Computed values

HSE06+D3 gives CSe₂ [Pa-3] (at 0.5 GPa) a ΔH relative to Cmce of 7.190 meV per atom. DFT-LDA predicts that CO₂ [P4₂/mnm] (at 6 GPa) (remark: doubtful: it includes the strain energy of another functional's geometry) has a ΔH relative to Cmce of -4.980 meV per atom.